PtS2, 2D sheet, with the lattice vectors of PtSe2 by HSE06 => electron affinity 4.6 eV
TlInSSe [P4/mmm], +1.2% biaxial strain in the (100) plane by PBE => density of states within about 0.2 eV of the Fermi level 0.521 states/eV per atom, mean Fermi velocity 6.996 10⁵ m/s, energy relative to the unstrained cell 1.424 meV/atom, mean in-plane stress, positive in tension 0.783 GPa